Formula  Space group  System  Method  Mean discharge potential against lithium with a lower cut-off of 1.5 V [V]  Lithium storage capacity with a lower cutoff voltage of 1.5 V [mAh/g]  ΔV/V (Li half-cell, discharged to 1.5 V) [%]
triclinic Nb₃Se₈Br₄  P1̄  metal: Li, role: cathode  r2SCAN+rVV10  2.29  240  22